r2SCAN+rVV10 run on ClCsORb2 in Amm2 finished: occupation n_3p per Cl atom = 5.8, centre of gravity of the occupied Cl 3p states with respect to the top of the valence band = -4.58 eV
r2SCAN meta-GGA run on C3Ge3Mo4Ti2 in C2/c finished: occupation n_3d per Ti atom = 2.9, band center ε_3d − E_F of occupied Ti states = -2.92 eV, occupation n_4d per Mo atom = 5.2, band center ε_4d − E_F of occupied Mo states = -3.58 eV, occupation n_4s per Ge atom = 1.4, band center ε_4s − E_F of occupied Ge states = -9.11 eV